DFT results

With MS0, we obtain for substitutional Zr on the Cu site in BaCu2O2 (I41/amd, #141) (substitution level 1/12) (remark: doubtful: it includes the strain energy of another functional's geometry) a substitution energy of -0.07 eV. With DFT (r2SCAN), we obtain for substitutional Ti on the W site in NbWMo2 (F-43m, #216) (substitution level 1/8) a substitution energy of -0.21 eV. With hybrid DFT (HSE06), we obtain for substitutional Cd on the In site in ordered In0.4Al0.6P (C2, #5) (substitution level 1/6) (remark: doubtful: it includes the strain energy of another functional's geometry) a substitution energy of 1.69 eV. Calculations on Mn substituting for Ni in ZrNiCuZn (F-43m) (1 in 8) with DFT (r2SCAN) yield a substitution energy of 1.04 eV. Calculations on substitutional Ge on the S site (site 4 of 5) in zinc sulfide (Cm, #8) (substitution level 1/20) with DFT (LDA) (remark: doubtful: it includes the strain energy of another functional's geometry) yield a substitution energy of 4.04 eV. Calculations on substitutional Cr on the vanadium site in Sr3HfV2O9 (P-3m1, #164) (substitution level 1/4) with DFT (PBEsol) yield a substitution energy of 1.37 eV. With hybrid DFT (HSE06), we obtain for Ru substituting for Zr in monoclinic ZrO2 (P21/c) (1 in 8) a substitution energy of 8.74 eV. With DFT (r2SCAN), we obtain for substitutional Al on the Ga site (site 2 of 3) in Sr2Pt3AuGa4 (C222, #21) (substitution level 1/12) a substitution energy of -0.29 eV. Calculations on substitutional Ga on the Pd site in PdSnSe3 (C2/m, #12) (substitution level 1/6) with DFT (PBEsol) (remark: doubtful: it includes the strain energy of another functional's geometry) yield a substitution energy of 0.12 eV. With hybrid DFT (HSE06), we obtain for substitutional Cd on the Pd site (next to 7 Ga, 1 Hf and 6 Pd) in HfPd3Ga2 (P-3m1, #164) (substitution level 1/18) a substitution energy of 1.74 eV. Calculations on Nb substituting for Si in Mg2SiO4 (P-3m1) (1 in 6) with DFT (r2SCAN) (remark: doubtful: the run may have ended in a false, metastable or unconverged electronic or spin state) yield a substitution energy of 3.19 eV. Calculations on Pd substituting for Au in CaAu4Cd2 (I4/mmm) (1 in 16) with PET-OMat-S (machine-learned potential) yield a substitution energy of -0.11 eV.